## gaseous ScCp2H, name: bis(cyclopentadienyl)hydridoscandium
ωB97X-D3(BJ) results
minimum center–ligand bond length r(Sc–C): 2.440 Å
longest center-to-ligand Sc–C distance: 2.449 Å
distance between the central Sc atom and a coordinating H atom: 1.825 Å
∠(Cp_cent–Sc–Cp_cent): 141 °
∠Cp–Sc–H: 110 °